crystal	symmetry	method	remark	result
Na2NiTiO4	P2/m	PBE	doubtful	electron effective mass 1.79 m_e
LiLaTi2O6	I-42m	PBEsol	-	formation energy -3.1 eV/atom